Computed values

Task: estimate the r2SCAN+rVV10 result for Ba2GeS4 [Ama2].
Answer: centroid of the occupied S 3p PDOS (E_VBM = 0) -1.36 eV

Q: What does DFT (r2SCAN) give for Ca3LaRh8 [R3m, rhombohedral]?
A: The Vzz(La) is 0.64 ×10²¹ V/m², the asymmetry parameter of the electric field gradient at La is 0.00, the unsigned quadrupole coupling constant (QCC) of La is 3.19 MHz and the frequency of the uppermost La NQR line is 0.685 MHz.

Q: What does DFT (r2SCAN) give for Ba5Ni [Cm, monoclinic]?
A: The unscreened plasma frequency is 0.67 eV, the √⟨v_F²⟩ is 1.83 ×10⁵ m/s, the bulk resistivity × electron mean free path is 218 ×10⁻¹⁶ Ω m², the smallest intraband plasma frequency is 0.59 eV, the maximum plasma energy ħω_p is 0.73 eV and the electrical resistivity times electron mean free path (ρ·λ) for transport along the best axis is 193 ×10⁻¹⁶ Ω m².

Task: estimate the r2SCAN+U result for SrBi4Cu3O12 [Im-3].
Answer: total DOS at the Fermi energy calculated with SOC 0.13 per eV per atom

Task: estimate the DFT (r2SCAN) result for Zr6TiGa2 [P-62m, hexagonal].
Answer: Im ε_inter at ħω = 3 eV 17 and Im ε_inter at ħω = 5 eV 8.2

Task: estimate the DFT (r2SCAN) result for BaCl2·H2O [Pnma, orthorhombic].
Answer: crystallographic density Dx 3.32 g/cm3
In the lab, BaCl2·H2O (Pnma) shows a density of 3.28 g/cm³ (orthorhombic).

Q: What does hybrid DFT (HSE06) give for Rb2CeBr2Cl4 [I4/mmm, tetragonal]?
A: The computed band gap Eg is 2.91 eV.

Task: estimate the r2SCAN+rVV10 result for C3H2Cl3N3 [P21/c, monoclinic].
Answer: effective electron mass at 5° to the ab-plane normal 1.8 m₀, electron effective mass along b 7.8 m₀ and me* at 5° from a 7.9 m₀